DFT-r2SCAN gives C on Si's site next to F on C's site in 4H-SiC (P63mc) (4H polytype, charge -1, on the C site with 4 Si at 1.88 to 1.90 Å and the Si site with 4 C at 1.89 to 1.90 Å) a Bader effective charge of an individual C atom at a distance of 4.8 Å from the defect center of -2.73 e. r2SCAN on r2SCAN+rVV10 geometries gives a C atom (bonded to 3 H and C; one of 2 alike) of intact adsorbed HNEt2 on a-HfO2 (6.7 OH/nm²) (adsorbed at an areal density of 0.84/nm²) (remark: one small patch, and a learned potential made the glass) a net Bader charge of the carbon atom in the ground state of 0.03 e, a Bader charge on core-ionised C, counting the hole's positive charge of -1.10 e, a Bader electron gain ΔN of the adsorbate in response to core ionization (overestimates the transferred charge) of 0.09 and a CLS_max − CLS_min for C 1s over like atoms (initial state) of 0.25 eV.